Calculated properties

Crystal & Space group & Case & Method & Remark & Result & experiment \\
\hline
H-transfer step from adsorbed CH₃CH₂CH₂C to the Ru(0001) surface, CH₃CH₂CH₂C* → CH₃CH₂CHC* + H* & - & - & harmonic transition-state theory on optB88-vdW//rev-vdW-DF2 & the same calculation in rev-vdW-DF2 missed its lab check on barriers & log10(k_f/s⁻¹) at 200 °C 9.6; log10(k_f/s⁻¹) at 300 °C 10.2; log10(k_f/s⁻¹) at 400 °C 10.6; log10 of the reverse rate coefficient in s⁻¹ per surface site at 300 °C, for unit coverages of the reacting species 7.8 & - \\
a-C:H network whose H atomic fraction is 36% (represented by C₉₆H₅₄) & - & reaction C=C + HF → C(F)-CH of one molecule with one C=C bond, at one 1.35 Å bond picked as typical, with the attacked C bonded to 3 C, and the double bond's other C to 1 H and 2 C at angles of 120° and 124° to the bond, at the transition state & r2SCAN+rVV10 & the glass is a bond-switching model & Bader charge on C at the site of attack 0.00 e; Bader charge of the double bond's other C -0.11 e; Bader charge q of the F from the incoming molecule -0.74 e; AIM charge on the hydrogen atom being transferred 0.30 e & - \\
aqueous Si-N bond scission in Si(NHSiH₃)₂F-NHSiH₃ (a cluster representing silicon nitride) by HF in the presence of H₃O⁺ & - & 3 further explicit waters, etchant at 1 mol/L, its parts already together, associative path & LC-ωPBE-D3(BJ)/SMD//B3LYP-D4 & this method missed its lab check; the change with temperature is unreliable; ωB97M-V's Si-N barriers are far below those from measured etch rates & decadic logarithm of the Eyring–Polanyi rate per bond in s⁻¹ at 80 °C with the pre-formed etchant complex at 1 mol dm⁻³ 6.4 & - \\
α-cristobalite SiO2(101) with 4.9 single silanols per nm² & - & etch step (*O)3Hf(OH) + HF(g) → (*O)3HfF + H2O(g) (HF replacing OH; Hf in place of the reacting Si atom), 1.63 nm² cell & HSE06-D3(BJ)//r2SCAN+rVV10 & r2SCAN+rVV10 missed its lab check on barriers; a barrierless path may exist; a higher saddle may lie on the way; the saddle covers only a later part of the step; the saddle covers only part of the step & transition-state energy relative to the adsorbed products 0.07 eV & - \\
Si & - & substitutional H impurity, charge +1, H relaxed off the site, like an interstitial beside a vacancy, no free-carrier scattering, 1e20 defects/cm³, 300 K, relaxation-time approximation & PBEsol (partly with r2SCAN force constants) + T-matrix and Boltzmann transport & the same calculation in r2SCAN missed its lab check on dopants that give free carriers; from a small supercell, whose images affect the defect strongly; rough, as an atom is too loosely held to be harmonic; sensitive to a small gap between the defect's levels & frequency below which phonons carry 50% of the heat 3.7 THz; phonon mean free path Λ corresponding to a normalized cumulative thermal conductivity of 50% 28 nm & - \\
C & #227 & substitutional B impurity & hybrid DFT (HSE06) & may be too deep; the host's gap may be too narrow; not checked against measurements & (−1/0) CTL above the VBM 0.41 eV; (−1/0) CTL below the CBM 4.89 eV & C (diamond, Fd-3m): defect level above the valence band 0.35 eV (for B, acceptor, approximate), defect level above the valence band 0.35 eV (for B, acceptor, approximate value) \\
NH₂NH adsorbed on the (110) face of molybdenum already covered with 2.3 cyclopentadienyl ligands per square nanometer & - & 1.75 nm² cell & optB88-vdW//rev-vdW-DF2 & the same calculation in rev-vdW-DF2 missed its lab check on clean surfaces; the clean surface's cell may differ in width & change in E_ads with respect to the pristine surface (positive = less strongly bound) 0.25 eV & - \\
amorphous Al₂O₃ with a surface OH density of 7.2 nm⁻² & - & C atom (in C12H33HfN4; bonded to 3 H and C; 3.8 Å above the adsorbate-free surface's top heavy atom; one of 3 alike) of reacted Hf(NEtMe)4 (turned into C12H33HfN4 (with H from the slab, on O)), coverage 0.45 per nm² & PBEsol ΔSCF on r2SCAN+rVV10 geometries & its lab check passed, but had no case like this; one small patch, and a learned potential made the glass; the surface is metastable, as it has a lower form; other products may be lower & E_B(C 1s) (adsorbate-free surface E_vac = 0, calibrated to one experimental line) 290.09 eV & - \\
amorphous multicomponent oxide with In, Ga and Zn cations in a mole ratio of 1:1:2 & - & O atom (bonded to 1 Ga and 3 Zn; 2.82 Å from the defect) at an O vacancy holding one H (charge +1; as H on metal; the missing O was bonded to 2 Ga and 1 Zn; nearest metals Ga at 1.7 Å, Ga at 1.9 Å, Zn at 2.0 Å, In at 3.2 Å and Zn at 3.4 Å) & HSE06 on r2SCAN geometries & such values missed their lab check; a learned potential made the glass & C_Q(¹⁷O) 2.53 MHz & - \\
amorphous InGaZnO4 of low density (4.75 g/cm³) & - & O atom (bonded to 1 In, 1 Ga and 1 Zn; 3.45 Å from the defect) at an O vacancy (charge 0; the missing O was bonded to 1 In, 1 Ga and 2 Zn; nearest metals Zn at 2.1 Å, Ga at 2.2 Å, In at 2.3 Å, Zn at 2.4 Å and Zn at 3.0 Å) & DFT (r2SCAN) & not checked against measurements; a learned potential made the glass; with the core hole its sign may differ & O 1s BE shift (initial state only) vs. mean O BE of the defect-free film -0.51 eV; O 1s binding energy shift without final-state effects, relative to the same atom in the absence of the defect -0.36 eV & - \\
Al(C2H5)2Cl adsorbed on Al-terminated RuAl(100) & - & - & rev-vdW-DF2 & - & internal Al-Cl bond length of the adsorbate 2.36 Å & - \\
gas-phase reaction Ti(C5Me5)I3 → Ti(C5Me5)I2 + I & - & - & PBE0-D3(BJ) & - & Ti-I bond distance to the departing ligand in the reactant complex 2.602 Å; total Wiberg-Mayer bond index to the leaving ligand 0.99; relaxed force constant of the bond that breaks 135 N/m; Σq_Bader over the atoms of the leaving ligand, reactant state -0.50 e; ΔE_elec for dissociation into unrelaxed fragments 292 kJ mol⁻¹ & - \\